Task: estimate the r²SCAN result for the (310) surface of Er3GaS6 (Pnnm) (remark: perhaps lowered by a distortion).
Answer: surface energy 0.82 J/m²

Task: estimate the r²SCAN+rVV10 result for Mg2MnF6 (P42/mnm).
Answer: formation energy -3.54 eV per atom

Task: estimate the HSE result for Sr3TiO5 (I4/mcm).
Answer: calculated least direct gap 4.56 eV

Q: What does HSE give for AlTeI (P21/c)?
A: The calculated least direct gap is 3.28 eV and the calculated band gap with spin-orbit coupling is 2.87 eV.

Q: What does r²SCAN+rVV10 give for MoIn31P32 (P-43m) (remark: the magnetic order is undecided)?
A: The magnetic moment is 0.02 μB per atom.

Q: What does r²SCAN give for ErCoSi (Pnma) (remark: 4f moments left out)?
A: The largest atomic moment is 0.96 μB, the magnetisation is 0.00 T, the size of the spin polarisation at Fermi level is 0.00 % and the lead of parallel spins over the best other order is -26 meV per magnetic atom.

Q: What does r²SCAN+rVV10, with faces that a learned potential relaxed and DFT didn't give for Sb3Te2Se2 (C2/m)?
A: The formation energy of a 5 nm particle, from slabs that a learned potential relaxed and DFT didn't is -0.050 eV per atom.

Q: What does learned potential, on a structure that it relaxed and DFT didn't give for a (100)-oriented Nb3Al2 surface (P4/mbm)?
A: The adsorption energy of CO by a learned potential, on a structure that it relaxed and DFT didn't is -2.50 eV.

Q: What does HSE give for BaSr3O4 (Pm-3m)?
A: The magnetic moment is 0.00 μB per atom.

Task: estimate the HSE result for ZnBeO2 (I-42d).
Answer: magnetic moment 0.00 μB per atom

Q: What does r²SCAN give for ScAlO3 perovskite?
A: The elongation of the equilibrium shape is 1.028, the flatness of the equilibrium shape is 1.1, the mean surface energy of the equilibrium shape is 1.77 J/m², the formation energy of a 5 nm particle is -3.438 eV per atom and the sphericity of the equilibrium shape is 0.94.

Experimentally, GeO2 (rutile, P42/mnm) has an optical gap of 5.35 eV (direct-allowed transition).
Q: What does r²SCAN give for alpha-cristobalite GeO2 (P41212)?
A: The calculated band gap is 4.20 eV.